Computed values

TlInS2 (R-3m, No. 166) by r²SCAN → elastic constant C11 91.9 GPa, elastic constant C12 38.8 GPa, elastic constant C13 34.8 GPa, elastic constant C33 87.1 GPa, elastic constant C44 25.4 GPa, elastic constant C14 6.3 GPa
Ca3MgPd2 (Immm, No. 71) by r²SCAN → elastic constant C11 55.0 GPa, elastic constant C12 36.2 GPa, elastic constant C13 35.1 GPa, elastic constant C22 58.5 GPa, elastic constant C23 29.6 GPa, elastic constant C33 77.6 GPa